## alpha-Al2O3 (space group R-3c, no. 167), gallium–hydrogen defect pair (Ga_Al–H_i), ground-state configuration in each charge state
DD-r2SCAN results
remark: not checked against measurements
lowest principal value of the elastic dipole tensor for q = -1, EF = E_VBM (positive = expansive): -2.7 eV
intermediate principal component of the defect elastic dipole in charge state -1, Fermi energy at the valence-band maximum, positive for a defect that expands the host: 21.8 eV
elastic dipole tensor, max. principal value (q = -1, EF at VBM, > 0 for expansion): 21.8 eV

## Mo occupying a Ni site at the coincidence-site-lattice Σ9 (221)[1-10] symmetric tilt boundary in CsCl-type NiAl, 1 solute atom per 0.74 nm²
PBEsol results
remark: not checked against measurements
ΔE_seg for the lowest-energy segregation site, bulk NiAl substitutional reference (negative = attractive): -0.47 eV

## substitution of Si by Mo at the coincidence interface formed by the Si-terminated (111) surface of CoSi2 and the Ta-terminated (0001) surface of WC-type TaN, solute on an Si site, 2.4 Å from the interface, 0.86 nm²/solute, 7:12 matched surface cells, rotated 10.9°, TaN strained by -2.2%/-2.2%
r2SCAN results
remark: not checked against measurements; an idealized interface, with no sites tried inside the TaN; may depend strongly on the coverage
segregation energy from substitutional solution in the CoSi2 bulk (negative when the solute is bound): -0.15 eV

## an α-In2Se3-type monolayer of Ga2SSe2 (Se-Ga-S-Ga-Se from the bottom), in a form that is polar, but stacked as AbBaC, on its own relaxed lattice
r2SCAN results
remark: not checked against measurements
relative energy with respect to the polar structure: 11.51 meV per 5-atom cell

## a-GaZnO (Ga:Zn = 5:1), Ga atom (bonded to 5 O; 3.94 Å from the defect) at an O vacancy with one H 3.9 Å away (charge -1; as H on metal; the missing O was bonded to 2 Ga and 2 Zn; the metals nearest to the vacant site are Ga at 1.4 Å, Ga at 1.7 Å, Ga at 2.1 Å, Ga at 3.0 Å and Ga at 3.6 Å)
HSE06 on r2SCAN geometries results
remark: such values missed their lab check; a learned potential made the glass; metals trap two of the electrons; the sign means little, as η is near 1
nuclear quadrupole coupling constant C_Q of ⁷¹Ga: 14.2 MHz

## splitting of surface-bound SiH3CH3 into adsorbed SiH2CH3 and one hydrogen adatom on the silicon-terminated (112) face of tetragonal MoSi2 precovered with 5.6 iodine atoms per square nanometer, supercell area of 1.24 nm²
optB88-vdW//rev-vdW-DF2 results
remark: the same calculation in rev-vdW-DF2 missed its lab check on clean surfaces' barriers; the surface itself rearranges; the barrier may be far too high, as the path may not begin at the reactant's lowest pose; the layer rearranges into a higher form than its reference, and a lower one may exist; the search may have missed a lower arrangement of the layer
activation energy from the adsorbed reactant: 1.17 eV

## HF/HCl etching of the Si–O bond of Si(OH)2–O in the cyclic cluster Si(OH)2O(SiH2O) modelling strained SiO2, in aqueous solution, 3 additional explicit water molecules, 1 M preassociated etchant, associative pathway
LC-ωPBE-D3(BJ)/SMD//B3LYP-D4 results
remark: this method missed its lab check; a structure keeps a stray imaginary mode
ΔG of the adduct intermediate with respect to the separate reactants at 25 °C: -18.2 kJ/mol

## one Zn atom on free-standing monolayer 1H-MoTe2 with one Te vacancy in the upper face
HSE06+rVV10 on r2SCAN+rVV10 geometries results
remark: the same calculation in r2SCAN+rVV10 missed its lab check
E_ads at the most favorable site, referenced to the isolated atom, positive for binding: 2.16 eV
saddle-point energy for permeation relative to the free atom: 1.02 eV
relative energy of the deepest site (zero: adatom on pristine sheet): -1.91 eV
ETS for penetration vs. adatom on the pristine sheet: 1.28 eV